Computed values

crystal, system, method, remark, 2D density of Zr(film)···Ir(electrode) close contacts [per nm²], closest Zr(film)···Ir(electrode) contact [Å], average Zr(film)–Ir(electrode) contact distance [Å]
"short-circuited Ir/o-Hf0.5Zr0.5O2/Ir heterostructure (polar Pca2_1 phase, all layers (111)-oriented)", "6 cation planes thick, ordered alloy, fcc Ir strained to fit the film, abrupt single-domain model, polarization counted from cubic fluorite, with 1/2 H added for each outermost cation at its top interface, polarized toward the top interface, at the interface that the polarization points away from", r²SCAN+rVV10, not checked against measurements, 13.3, 3.05, 3.38